{"compound": "Fe2NiGa inverse Heusler alloy", "system": "(110) surface plane, film thickness 4.0 Å", "method": "hybrid DFT (HSE06)", "largest spin moment on one atom [μB]": 3.279}
{"compound": "RbCrSe2", "space_group": "R3m", "system": "(11-20) surface, 7.6 Å film", "method": "DFT (r2SCAN)", "largest spin moment on one atom [μB]": 3.300}
{"compound": "Al1 In1 N8 Sc6", "space_group": "P-42m, no. 111", "system": "neutral missing scandium atom (site 2 of 3), 32-atom supercell", "method": "DFT (r2SCAN)", "largest spin moment on one atom [μB]": 0.159}
{"compound": "Pt2 Se4 Te2 V1", "space_group": "C2/m, no. 12", "system": "bismuth replacing tellurium, 1 in every 6 substituted", "method": "rVV10", "largest spin moment on one atom [μB]": 1.501}
{"compound": "WMnPd14", "space_group": "P4/mmm", "method": "HISS", "largest spin moment on one atom [μB]": 4.532}
{"compound": "RaBiO2I", "space_group": "Cmcm", "system": "Te substituting for I, 1 in 8", "method": "DFT (r2SCAN)", "remark": "doubtful: two programs disagree under PBEsol", "largest spin moment on one atom [μB]": 0.721}
{"compound": "Lu6IrO12", "space_group": "R-3", "method": "r2SCAN+D3(BJ)", "largest spin moment on one atom [μB]": 1.376}
{"compound": "fergusonite terbium niobate", "method": "TASK", "largest spin moment on one atom [μB]": 5.816}
{"compound": "Li3 Na3 Ni2 O6 Zn1", "space_group": "P31m, no. 157", "method": "hybrid DFT (HSE06)", "largest spin moment on one atom [μB]": 1.602}
{"compound": "europium oxyfluoride", "space_group": "R-3m, no. 166", "method": "DFT (r2SCAN)", "largest spin moment on one atom [μB]": 5.878}
{"compound": "Al5 Ga1 P6", "space_group": "P-4m2, no. 115", "system": "neutral missing phosphorus atom (site 2 of 3), 48-atom supercell", "method": "TASK", "largest spin moment on one atom [μB]": 0.065}
{"compound": "sodium nickelate", "space_group": "P21/c, no. 14", "system": "(010) surface plane, film thickness 7.5 Å", "method": "HISS", "largest spin moment on one atom [μB]": 1.704}
{"compound": "KFeCr2O8", "space_group": "C2/m", "method": "DFT (LDA)", "remark": "not the ground state", "largest spin moment on one atom [μB]": 3.977}
{"compound": "Ba1 Ni1 O8 Se2", "space_group": "R-3, no. 148", "method": "r2SCAN+rVV10", "largest spin moment on one atom [μB]": 1.711}
{"compound": "potassium hexafluoroosmate(V)", "space_group": "R-3, no. 148", "system": "(11-20) surface plane, film thickness 7.5 Å", "method": "DFT (r2SCAN)", "largest spin moment on one atom [μB]": 2.285}
{"compound": "Cr3 Ga1 Hf1 Se8", "space_group": "R3m, no. 160", "method": "r2SCAN+rVV10", "largest spin moment on one atom [μB]": 3.012}
{"compound": "Co1 O2 Rb5 Te1", "space_group": "P4/mmm, no. 123", "method": "r2SCAN+rVV10", "largest spin moment on one atom [μB]": 1.766}
{"compound": "Ac1 Cu1 O6 Te1", "space_group": "P312, no. 149", "method": "DFT-PBEsol", "largest spin moment on one atom [μB]": 0.930}
{"compound": "MgTl2CoF6", "space_group": "Fm-3m", "method": "hybrid DFT (HSE06)", "largest spin moment on one atom [μB]": 2.793}
{"compound": "Cu1 F6 Pb1", "space_group": "P-1, no. 2", "system": "gold replacing copper, 1 in every 4 substituted", "method": "r2SCAN+rVV10", "largest spin moment on one atom [μB]": 0.800}
{"compound": "Ba3Hf2O7", "space_group": "I4/mmm", "system": "Sc substituting for Hf, 1 in 4", "method": "WC", "largest spin moment on one atom [μB]": 0.102}
{"compound": "AgFeS2", "space_group": "I-42d", "method": "DFT-PBEsol", "largest spin moment on one atom [μB]": 2.817}
{"compound": "Na1 O6 Ru2 Sr1", "space_group": "Pmc21, no. 26", "system": "neutral missing sodium atom, 40-atom supercell", "method": "HSE12", "largest spin moment on one atom [μB]": 1.565}
{"compound": "Ba4CrCuF12", "space_group": "C2/m", "method": "DFT-PBEsol", "remark": "doubtful: two programs disagree under PBEsol", "largest spin moment on one atom [μB]": 2.345}
{"compound": "FeSO4", "space_group": "Pmn21", "system": "(100) surface, 5.9 Å film", "method": "HISS", "remark": "not the ground state; doubtful: the result may have an error that comes from the set-up or the analysis", "largest spin moment on one atom [μB]": 3.560}
{"compound": "Ge2 N8 Si1 Sn3", "space_group": "R3m, no. 160", "system": "neutral missing nitrogen atom (site 3 of 4), 56-atom supercell", "method": "HISS", "largest spin moment on one atom [μB]": 0.128}
{"compound": "MgScTiS4", "space_group": "Imma", "method": "HISS", "largest spin moment on one atom [μB]": 0.896}
{"compound": "Ca2VO4", "system": "(010) film, about 14 Å thick (on the ordered crystal's own axes)", "method": "hybrid DFT (HSE06)", "largest spin moment on one atom [μB]": 0.855}
{"compound": "EuIn2O4", "space_group": "C2/m", "method": "DFT-PBEsol", "largest spin moment on one atom [μB]": 6.304}
{"compound": "Ag1 Cl3 K1", "space_group": "C2/c, no. 15", "system": "neutral silver interstitial, 30-atom supercell", "method": "DFT (r2SCAN)", "largest spin moment on one atom [μB]": 0.144}
{"compound": "Br5 Cs2 Mo1 O1", "space_group": "I4mm, no. 107", "system": "(100) surface plane, film thickness 15.0 Å", "method": "DFT (LDA)", "largest spin moment on one atom [μB]": 0.803}
{"compound": "Mg2Cr2O7", "space_group": "C2/m", "system": "(110) surface, 9.9 Å film", "method": "r2SCAN+rVV10", "largest spin moment on one atom [μB]": 1.460}